DFT results

According to PBEsol on r2SCAN+rVV10 geometries, an isolated Al2O3(100) slab of 6 cation layers built from the θ phase (C2/m) (indexed on a 11.8 × 2.9 × 5.6 Å cell, 2×1 cell, with 5 H2O taken up on each face per 33 Å² cell) (remark: not checked against measurements) has an energy relative to bulk corundum (α phase, R-3c) and isolated H2O at 0 K of -98.6 meV per cation and an energy of the crystal that it was cut from relative to the bulk α (corundum, R-3c) phase of 94.7 meV per cation.